Calculated properties

We ran DFT-PBEsol on Zn substituting for Ni (ZnNi) in MgLa2Ni2 [P4/mbm, #127] (12.5% Zn) and found that its density of states N(E) averaged over approximately E_F ± 0.4 eV is 0.765 states/eV per atom.
When B substituting for Si (BSi) (next to 1 C) in CSi3 [P3m1, #156] (1 in 27) is calculated with DFT-r2SCAN, the density of states N(E) averaged over approximately E_F ± 0.4 eV is 0.134 states/eV per atom.
We ran GFN1-xTB (tight binding) on Ta substituting for Nb in a sheet of NbSSe (under +1% of biaxial strain in its plane, 8.33% Ta) and found that its density of states N(E) averaged over approximately E_F ± 0.4 eV is 0.933 states/eV per atom.
When Ge substituting for Al (GeAl) (site 6 of 6) in ordered Ta0.25Nb0.75Al3 [Pmmm, #47] (8.33% Ge) is calculated with DFT-PBEsol, the density of states N(E) averaged over approximately E_F ± 0.4 eV is 0.250 states/eV per atom.